[r2SCAN] ScGaO3 in No. 62, (001) facet, 5.0-Å-thick slab: surface energy = 1.6 J/m2
[PBE] Fe2Ni in No. 164, (0001) facet, 9.8-Å-thick slab: net magnetic moment = 2.1 μB/atom
[PBEsol] InGa2P3 in No. 44, (010) facet, 11.8-Å-thick slab: electron affinity = 4.5 eV
[PBE] ordered Ge0.1875Si0.8125 in No. 8, indium incorporated on the silicon sublattice (In_{Si}) (site 6 of 13), on 1 of 26 sublattice sites: lattice constant a = 25.79 Å, lattice constant b = 3.913 Å, lattice constant c = 6.808 Å, mean distance from the doped site to its 4 nearest neighbours = 2.554 Å, change in volume per atom = 1.888 %
[HSEsol] TiO2 in No. 62, neutral vacancy on the oxygen sublattice (V_{O}) (3-fold site), supercell of 24 atoms: calculated widest gap near the Fermi level = 3.134 eV, calculated gap between filled and empty levels = 1.136 eV; vs observed: undoped TiO2 (anatase, I41/amd): band gap = 3.3 eV (approximate value)
[PBE] ZrNi, (001) film, about 8 Å thick, with Pt for the outermost Ni: work function = 4.2 eV
[r2SCAN] TiNbRu2 in No. 225 (remark: doubtful): density of states within about 0.2 eV of the Fermi level = 0.794 states/eV per atom
[r²SCAN+D3(BJ)] W2MoReSe8 in Pmm2: density of states within about 0.4 eV of the Fermi level = 0.221 states/eV per atom
[r2SCAN] Ba3SrS6 in Imm2: mean electron effective mass = 0.66 m_e
[RPBE] ZnO in F-43m, (110) surface, 9.8 Å film: ionization energy = 5.8 eV; vs observed: ZnO (P63mc): ionisation energy = 7.92 eV
[PBEsol] Si2CGe in No. 156, (11-20) facet, 5.2-Å-thick slab: density of states within about 0.2 eV of the Fermi level = 0.258 states/eV per atom
[r2SCAN] AgGaNBr in No. 160, (11-20) facet, 6.6-Å-thick slab: electron affinity = 4.8 eV
[PBEsol] manganosite (MnO), (001) facet, 8.7-Å-thick slab (remark: not the ground state): net magnetic moment = 2.4 μB/atom
[PBE] Ti2MnCo in No. 123, (110) facet, 6.2-Å-thick slab (remark: doubtful): work function = 4.3 eV
[r2SCAN] MoSi2, (100)-oriented film, approximately 8 Å thick: work function = 4.8 eV
[PBE] AlGa2P3 in Cmc21: mean distance from Al to its 4 nearest neighbours = 2.380 Å
[r2SCAN] YSc2N3 in No. 71, (010) facet, 6.9-Å-thick slab (remark: doubtful: it includes the strain energy of another functional's geometry): surface energy = 1.2 J/m2
[PBEsol] ordered In0.5Ga0.5Sb in No. 8: volume = 25 Å³/atom
[r2SCAN] fcc Cu, (001) facet, 8.9-Å-thick slab (remark: doubtful: it includes the strain energy of another functional's geometry): surface energy = 1.7 J/m2; vs observed: Cu (Fm-3m): mean surface energy = 1.725 J/m² (crystal-vapour)
[PET-MAD-S 1.6+D3(BJ) (machine-learned potential)] ordered In0.75Ga0.25Se in No. 1 (remark: doubtful: it relaxed to a cell whose proportions differ from the given one's by over 8%): shear modulus (Hill average) = 16.91 GPa, Young's modulus (Hill average) = 42.44 GPa, highest zone-centre vibration of the computed cell = 244.5 cm⁻¹, Poisson's ratio (Hill average) = 0.255
[PBEsol] La4SO3Te2 in No. 21 (remark: doubtful): mean electron effective mass = 0.54 m_e
[PBE] Ti4GaC2Bi in No. 187, neutral vacancy on the bismuth sublattice (V_{Bi}), supercell of 32 atoms: density of states within about 0.4 eV of the Fermi level = 0.494 states/eV per atom
[PBE] GaPO4 in No. 82, (100) facet, 7.5-Å-thick slab: electron affinity = 5.4 eV
[PBEsol] LaCd, (110)-oriented film, thickness ≈ 11 Å, Zn substituted for the outermost Cd: mean distance to the nearest neighbour = 3.196 Å, height between the outermost atoms = 7.785 Å, distance from a replaced site to the nearest atom of the rest of the film = 3.110 Å
[PBE0@PBE] β-Ge3N4 in No. 176: calculated smallest direct gap = 4.375 eV
[PBE] LuSc3Au4Sn4 in No. 215: density = 9.290 g/cm³, mean distance to the nearest neighbour = 2.824 Å, lattice constant a = 6.551 Å, mean distance from Sc to its 4 nearest neighbours = 2.824 Å, mean distance from Lu to its 4 nearest neighbours = 2.874 Å
[PBE] Zr2CS MAX phase in No. 194, neutral vacancy on the carbon sublattice (V_{C}), 32-atom host supercell, chemical potentials taken from the elemental phases: formation energy = 3.1 eV
[PBEsol] ordered Ge0.5SiSn0.5C in No. 119, neutral vacancy on the tin sublattice (V_{Sn}), 30-atom host supercell, chemical potentials taken from the elemental phases: formation energy = 2.9 eV
[PBEsol] ZrSn3C4 in No. 215: formation energy = 0.6 eV/atom
[PBEsol] RuCoAl2 in P4/mmm, (110) surface, 6.2 Å film: density of states within about 0.2 eV of the Fermi level = 0.956 states/eV per atom, spin polarisation near the Fermi level = -36.41 %, largest spin moment on one atom = 0.600 μB
[PBEsol] LiInO2 in No. 166, nitrogen incorporated on the oxygen sublattice (N_{O}), on 1 of 14 sublattice sites: lattice constant a = 3.195 Å, lattice constant c = 14.85 Å, mean distance from the doped site to its 6 nearest neighbours = 2.278 Å, change in volume per atom = 0.585 %
[PBEsol] RbAuO2 in Cmcm, (100) surface, 9.4 Å film: calculated smallest direct gap = 1.398 eV